[r²SCAN+SOC] Ni5 Ta1 (Cmmm, #65), tantalum-site hafnium, 1 in every 6 substituted: density of states within about 0.4 eV of the Fermi level = 0.905 states/eV per atom
[hybrid DFT (HSE06)] Mg6 Pd2 Zn1 (112̄0) (P3̄m1, #164), 6.9 Å thick layer: density of states within about 0.2 eV of the Fermi level = 0.381 states/eV per atom
[PBEsol+D3(BJ)] Mg3 O7 Zn4 (Imm2, #44), oxygen-site fluorine (site 4 of 4), 1 in every 14 substituted: calculated widest gap near the Fermi level = 1.489 eV, calculated gap between filled and empty levels = 0.000 eV
[MACE-MPA-0 (machine-learned potential)] Pt2Pd3Zn2 (C2/m): lowest optical phonon at the zone centre (negative if imaginary) = 75.74 cm⁻¹